Calculated properties

LDA predicts that tetragonal ordered KTa<sub>0.5</sub>Nb<sub>0.5</sub>O<sub>3</sub> (P4/mmm, no. 123) (uniaxial [100] strain of +1.5%) has a calculated smallest direct gap of 1.970 eV.

HSE06@PBE gives rhombohedral H<sub>2</sub>HfTeO<sub>6</sub> (R-3, no. 148) a calculated smallest direct gap of 4.275 eV.